According to PBEsol, a (001) film of Zr3Sn (about 10 Å thick) has an electronic density of states near the Fermi level (within about 0.2 eV) of 1.254 states/eV per atom.
According to r²SCAN, the (111) surface plane of L12 CrPt₃ (No. 221) (4.5 Å slab) has an electronic density of states near the Fermi level (within about 0.2 eV) of 1.547 states/eV per atom, a spin polarization around the Fermi energy of 39.39 % and a largest atomic spin magnetic moment of 3.566 μB.
According to r²SCAN, the (112̄0) surface plane of rhombohedral MgSc₂Se (No. 166) (3.6 Å slab) has an electronic density of states near the Fermi level (within about 0.2 eV) of 1.385 states/eV per atom.
According to PBEsol, hcp Au (P63/mmc) has an electronic density of states near the Fermi level (within about 0.2 eV) of 0.306 states/eV per atom and an average Fermi velocity of 12.21 10⁵ m/s.
At the PBEsol level, the (110) surface of RhCu8 (I4/mmm) (5.4 Å film) shows an electronic density of states near the Fermi level (within about 0.2 eV) of 0.462 states/eV per atom.
According to PBEsol, the (112̄0) surface plane of trigonal LaGa₂Ge₂ (No. 164) (4.4 Å slab) (remark: doubtful) has an electronic density of states near the Fermi level (within about 0.2 eV) of 0.367 states/eV per atom.
According to HSE06, a (110) slab of Fe₂Ge (thickness ≈ 11 Å, Ru substituted for the outermost Fe) has an electronic density of states near the Fermi level (within about 0.2 eV) of 0.441 states/eV per atom, a spin polarization around the Fermi energy of -18.34 % and a largest atomic spin magnetic moment of 2.979 μB.
According to vdW-DF3-opt2, the (110) surface plane of cubic Pd₂Si (No. 225) (12.0 Å slab) has an electronic density of states near the Fermi level (within about 0.2 eV) of 0.343 states/eV per atom.